Computed values

PtIn7V7O28(SO4) (space group P1, no. 1) | r2SCANh | calculated band gap: 2.61 eV
Th3Ni3Sb4 (space group P-4m2) | DFT-r2SCAN | density: 9.71 g/cm³ | energy above competing phases: 309 meV/atom | cohesive energy: 4.86 eV/atom | states at Fermi level: 0.48 per eV per atom
Li2Tl3AgIn6Se12 (space group Cm) | r2SCAN+rVV10 | net moment: 0.00 μB/atom
SrMgCl4 (space group I41/a, no. 88) | r2SCAN+rVV10 | density: 2.74 g/cm³ | energy above competing phases: 32 meV/atom | cohesive energy: 4.03 eV/atom
K4Bi2Si2O7(CO3)2 (space group R-3m) | r2SCAN+rVV10 | density: 4.05 g/cm³ | energy above competing phases: 54 meV/atom | cohesive energy: 5.15 eV/atom
ZnS2 (space group P-421m), interstitial H | r2SCAN+rVV10, against HSE06's band edges (remark: relaxed again to a c axis 19% shorter than its try's) | defect's donor level, below the conduction-band bottom: 1.54 eV | defect's acceptor level, above the valence-band top: 1.14 eV | defect's deepest level, from the nearer band edge: 1.14 eV | formation energy of interstitial H⁺ at the valence-band top: 0.38 eV
CaMgO2 (space group Pmmn) | DFT-r2SCAN | shear modulus: 93 GPa | Young's modulus: 226 GPa
Ti2MnCo3 (space group R-3m, no. 166) | DFT-r2SCAN | bulk modulus: 151 GPa